Computed values

compound  theory  density of states within about 0.2 eV of the Fermi energy [states/eV per atom]  spin polarization P close to the Fermi level [%]  maximum spin magnetic moment on a single atom [Bohr magnetons]
rhombohedral perovskite NiPrO₃  DFT (r2SCAN)  0.958  100  1.661